Simulation summary

Compound & Symmetry & System & Theory & Remark & Result \\
\hline
SrAl$_2$Sb$_2$O$_7$ & R32 & Te$_{\mathrm{Sb}}$ center & DFT-HSE06 & - & E(1+/0) - E$_{VBM}$ 3.33 eV; E$_{CBM}$ - E(1+/0) 1.05 eV; E(0/1−) - E$_{VBM}$ 3.66 eV; E$_{CBM}$ - E(0/1−) 0.71 eV; E(1−/2−) - E$_{VBM}$ 4.11 eV; E$_{CBM}$ - E(1−/2−) 0.26 eV \\
monoclinic ZrO$_2$ & - & C$_{\mathrm{O}}$–Mg$_{\mathrm{Zr}}$ & DFT-HSE06 & the host may rearrange around C_O(+4) & pairing energy ((C$_{\mathrm{O}}$–Mg$_{\mathrm{Zr}}$)$^{••}$ from C$_{\mathrm{O}}^{••••}$ + Mg$_{\mathrm{Zr}}$′′, isolated defects minus complex) 3.27 eV \\
CuRh2O4 & I41/amd & Cu and Rh on each other's sites, charge: 0 & DFT-r2SCAN & - & energy cost of swapping two nearby atoms 1.63 eV \\
C$_{20}$H$_{20}$F$_6$O$_4$PS$_{12}$ & P$\bar{1}$ & fluorine–oxygen anti-site defect pair, charge: 0 & r2SCAN+rVV10 & - & energy cost of swapping two nearby atoms 2.86 eV \\
Fe-Ga compound Fe$_3$Ga$_4$ & C2/m & (110)-oriented surface, half a plane of Fe termination above half a plane of Fe and Ga & DFT-r2SCAN & - & surface energy γ 1.52 J/m^2 \\
sulvanite-type Cu3TaS4 & P-43m & interstitial Cu, in the growth that favours it most & r2SCAN with HSE06 band edges & further charges may be stable & formation energy for E$_F$ in the middle of the band gap 1.07 eV \\
Ta2V0.25Co0.75O6 & P42/mnm & random alloy & r2SCAN+U & - & ΔH$_f$ -2.87 eV per atom \\
NiAs-type CrSe & P63/mmc & (10-10) surface, ending in Se over 2 Cr & DFT-r2SCAN & - & surface energy γ 0.56 J/m^2 \\